First-principles data

trigonal In2GaSb3(11-20) surface (space group P3m1) (film thickness 6.8 Å) was studied in RPBE+D3, where its electron affinity (EA) equals 4.2 eV.